Simulation summary

compound	case	functional	remark	result
Cr adsorbed on free-standing single-layer h-BN	-	r2SCAN+rVV10	not checked against measurements	E_f(q = 0), μ_Cr = μ(bcc Cr) 3.49 eV
adsorbed N2H4 on fluorinated monoclinic-phase HfO2(001) with a bridging F density of 7.6 nm⁻²	not dissociated, surface concentration 0.95E14 cm-2	r2SCAN+rVV10	one of several forms of this termination; the surface is metastable, as it has a lower form	closest bonding distance of adsorbate N to surface Hf 2.41 angstrom; shortest hydrogen bond donated by the adsorbate's N-H group, H···F distance 2.04 angstrom; largest change in N-H bond length on adsorption 0.007 angstrom; largest change in d(N–N) from the free to the adsorbed molecule 0.006 angstrom